Task: estimate the SevenNet-l3i5 (machine-learned potential) result for VRh5 (space group Cmmm).
Answer: volume per atom 14 Å³ per atom

Q: What does DFT-r2SCAN give for a germanium dopant on a silver site in tetragonal AgGaS2 (1 out of 8)?
A: The substitution energy E_sub is 2.5 eV.

Q: What does WC give for the (110) surface of Sc2AsSb (space group P4/mmm) (14.0 Å film) (remark: doubtful: it includes the strain energy of another functional's geometry)?
A: The γ_surf is 0.7 J/m².

Q: What does vdW-DF3-opt2 give for a neutral boron vacancy (site 2 of 2) in Ga2B3P5 (space group Imm2) (pure-element reservoirs, 30-atom supercell) (remark: doubtful: it includes the strain energy of another functional's geometry)?
A: The ΔE_f is 2.8 eV.